At the r2SCAN meta-GGA level, BiCa₂Sb₂ in Immm shows a formation energy of -0.8 eV per atom.
According to rVV10, Sn3ZnO4 in Amm2 (-3% biaxial strain in the (001) plane, other dimensions held) has a softest optical mode frequency at q = 0 (negative if unstable) of 67.77 cm-1.
According to GGA-PBEsol, Mg₂Sr₃BaSb₃As in Cm has a harmonic mean of the directional hole effective masses of 0.490 m_0, a polycrystalline shear modulus in the Voigt-Reuss-Hill approximation of 20.34 GPa, a Hill Young's modulus EH of 51.33 GPa, a frequency of the highest optical mode at Γ in the computed cell of 246.5 cm-1, a mixing enthalpy with respect to Cm BaSr₃Mg₂Sb₄ and Cm BaSr₃Mg₂As₄ of 3.622 meV per atom and a Hill-averaged Poisson ratio of 0.262.
According to PET-OMat-S (machine-learned potential), Mo₃ZrB₄ in Pmm2 has a formation energy of -0.6 eV per atom.